DFT results

tetragonal potassium hexachloromolybdate(IV) in No. 139 | r2SCAN meta-GGA | net magnetic moment μ 0.00 Bohr magnetons per atom
cubic MoNi6Al in No. 225 | r2SCAN meta-GGA | net magnetic moment μ 0.11 Bohr magnetons per atom
orthorhombic Eu(OCN)2 in No. 43 | r2SCAN+rVV10 | V/N 13.8 Å3/atom
orthorhombic Na2PdH3 in No. 65 | HSE06 hybrid DFT | V/N 15.0 Å3/atom